Crystal & System & Theory & Remark & Nuclear quadrupole coupling constant C_Q of ⁶⁷Zn [MHz] \\
\hline
amorphous InGaZnO4 of low density (5.24 g/cm³) & Zn atom (bonded to 3 O; 2.33 Å from the defect) at interstitial H (charge -1; as a hydroxyl; nearest metals Zn at 2.3 Å, Zn at 2.6 Å, In at 2.9 Å, In at 3.0 Å and In at 3.3 Å) & HSE06 on r²SCAN geometries & such values missed their lab check; a learned potential made the glass; metals trap two of the electrons, and in HSE06 such forms are almost never as stable as charge +1 & 54.3 \\